Calculated properties

Task: estimate the MS0 result for ordered Al₀.₂₅In₀.₇₅Te [I422, no. 97] (remark: doubtful: the cell and its end members may not have kept one structure).
Answer: mixing energy relative to InTe and AlTe in the I4/mcm structure 101.2 meV/atom